Computed values

Tl2NiCoCl6 [P21/c]; r2SCAN+U+rVV10; largest atomic moment: 2.63 μB; magnetisation: 0.00 T; lead of parallel spins over the best other order: -108 meV per magnetic atom
MnMoO3F3 [P1, No. 1]; r2SCAN+U; largest atomic moment: 3.29 μB; magnetisation: 0.00 T; lead of parallel spins over the best other order: -3.8 meV per magnetic atom
K2CrVF6 [Fm-3m, No. 225]; DFT-r2SCAN; largest atomic moment: 3.09 μB; magnetisation: 0.08 T; lead of parallel spins over the best other order: -21 meV per magnetic atom
NaFe2F6 [P1, No. 1]; r2SCAN+U (remark: the magnetic order is undecided); largest atomic moment: 4.07 μB; magnetisation: 0.82 T; lead of parallel spins over the best other order: 0.0 meV per magnetic atom